Simulation summary

According to GGA-PBE, hcp Sc (P6_3/mmc, #194) (under 3 GPa pressure) has a lowest optical phonon at the zone centre (negative if imaginary) of 137.7 cm⁻¹.
According to PET-MAD-S 1.6 (machine-learned potential), CaF2-type CoSi2 (under uniaxial strain of -2% in the [111] direction) has a lowest optical phonon at the zone centre (negative if imaginary) of 303.8 cm⁻¹.
According to PET-MAD-S 1.6 (machine-learned potential), Cd2PbSe3 (P-3m1, #164) has a lowest optical phonon at the zone centre (negative if imaginary) of 46.37 cm⁻¹.
At the GGA-PBE level, t-NbLaO4 ((001) biaxial strain, ε = +1%) shows a lowest optical phonon at the zone centre (negative if imaginary) of 96.27 cm⁻¹.
At the PET-OMat-S (machine-learned potential) level, Mg4ScY3 (Im-3m, #229) shows a lowest optical phonon at the zone centre (negative if imaginary) of 51.24 cm⁻¹.
According to GGA-PBEsol, Hf3TaC4 (P4/mmm) has a lowest optical phonon at the zone centre (negative if imaginary) of 114.8 cm⁻¹.
According to r2SCAN+rVV10, BN (P-6m2, #187) has a lowest optical phonon at the zone centre (negative if imaginary) of 56.90 cm⁻¹.
According to GGA-PBEsol, Nb2TaC3 (R32, #155) (under uniaxial strain of +3% in the [0001] direction) has a lowest optical phonon at the zone centre (negative if imaginary) of 154.7 cm⁻¹.
At the SevenNet-0 (machine-learned potential) level, alpha-Ta2C (P-3m1, #164) ((0001) biaxial strain, ε = -2%) shows a lowest optical phonon at the zone centre (negative if imaginary) of 117.0 cm⁻¹.
At the r²SCAN level, ZnLiPS4 (I-4, #82) (under 0.5 GPa pressure) shows a lowest optical phonon at the zone centre (negative if imaginary) of 87.08 cm⁻¹, a mean electronic relative permittivity of 4.572, a long-wavelength refractive index (mean over directions) of 2.138 and a birefringence (extraordinary less ordinary index) of 0.014.
According to PET-MAD-S 1.6 (machine-learned potential), Ba2SbNbSe6 (P-3m1, #164) has a lowest optical phonon at the zone centre (negative if imaginary) of -70.43 cm⁻¹.
According to revPBE+D3, ZnMgO2 (Pmn2_1, #31) (under uniaxial strain of -1% in the [010] direction) has a lowest optical phonon at the zone centre (negative if imaginary) of 91.79 cm⁻¹.
When SrF2 (Fm-3m) is measured, the electronic permittivity is 2.07 (fluorite) and the refractive index is 1.438 (single crystal, at 589 nm, undoped, refractometer). At the GGA-PBEsol level, cubic SrF2 (Fm-3m, #225) shows a lowest optical phonon at the zone centre (negative if imaginary) of 213.6 cm⁻¹, a mean electronic relative permittivity of 2.280, a long-wavelength refractive index (mean over directions) of 1.510 and a birefringence (extraordinary less ordinary index) of 0.000.
According to GGA-PBEsol, CdSnSeTe (P4/mmm, #123) (with the lattice vectors of SnGeSeTe) has a lowest optical phonon at the zone centre (negative if imaginary) of -39.95 cm⁻¹.
At the MACE-MPA-0 (machine-learned potential) level, HfZrPb2O6 (Amm2, #38) shows a lowest optical phonon at the zone centre (negative if imaginary) of -62.79 cm⁻¹.
According to PBE+D3(BJ), PdBi2 (I4/mmm, #139) ((001)-plane biaxial strain: +2.4%, cell clamped out of plane) has a lowest optical phonon at the zone centre (negative if imaginary) of 39.39 cm⁻¹.
At the GGA-PBEsol level, a 2D sheet of GaTe (biaxial strain ε∥ = +1.5%) shows a lowest optical phonon at the zone centre (negative if imaginary) of 43.15 cm⁻¹.
At the PET-OMat-S (machine-learned potential) level, TiAlB4 (Pmmm) shows a lowest optical phonon at the zone centre (negative if imaginary) of 223.0 cm⁻¹.
According to GGA-PBE, InB3O6 (C2, #5) has a lowest optical phonon at the zone centre (negative if imaginary) of 127.6 cm⁻¹.
According to PBE+D3(BJ), InBi (P4/nmm) (-1.2% uniaxial strain along [001]) has a lowest optical phonon at the zone centre (negative if imaginary) of 51.49 cm⁻¹.
According to r²SCAN, AlGaP2 (P3m1, #156) (under 8 GPa pressure) has a lowest optical phonon at the zone centre (negative if imaginary) of 64.28 cm⁻¹.
According to SevenNet-0 (machine-learned potential), Ge6SiC5 (Cm) (remark: doubtful: it relaxed to a cell whose proportions differ from the given one's by over 8%) has a lowest optical phonon at the zone centre (negative if imaginary) of 78.59 cm⁻¹.
According to LDA, AuPd3 (Pm-3m, #221) (with the lattice vectors of Cu3Au) has a lowest optical phonon at the zone centre (negative if imaginary) of 196.9 cm⁻¹.
According to Stillinger-Weber (force field), ZnCdSSe (P3m1, #156) has a lowest optical phonon at the zone centre (negative if imaginary) of 56.98 cm⁻¹.
At the GGA-PBEsol level, Al2Os (I4/mmm, #139) ((001) biaxial strain, ε = -0.8%) shows a lowest optical phonon at the zone centre (negative if imaginary) of 256.7 cm⁻¹.
At the PET-MAD-S 1.6 (machine-learned potential) level, AuLi2Sb (F-43m, #216) shows a lowest optical phonon at the zone centre (negative if imaginary) of 86.01 cm⁻¹.
At the PBE+D3(BJ)+U level, Mg2RbAsS (I-4m2, #119) (with the lattice vectors of RbCd2AsS) shows a lowest optical phonon at the zone centre (negative if imaginary) of 40.69 cm⁻¹.
According to PBE+D3(BJ), AlBNSb (P-6m2) has a lowest optical phonon at the zone centre (negative if imaginary) of -236.8 cm⁻¹.
According to WC, K2Te (Fm-3m, #225) has a lowest optical phonon at the zone centre (negative if imaginary) of 103.8 cm⁻¹.
According to LDA, a sheet of SnS (on the lattice of SnSe) has a lowest optical phonon at the zone centre (negative if imaginary) of 50.57 cm⁻¹.
According to MACE-MPA-0 (machine-learned potential), sudburyite (PdSb) (P63/mmc) (+1.5% biaxial strain in the (10-10) plane) has a lowest optical phonon at the zone centre (negative if imaginary) of 68.23 cm⁻¹.
According to GGA-PBE, Na3ClI2 (P-3m1, #164) ((0001) biaxial strain, ε = +1.5%) has a lowest optical phonon at the zone centre (negative if imaginary) of 43.05 cm⁻¹ and a mean electronic relative permittivity of 3.085.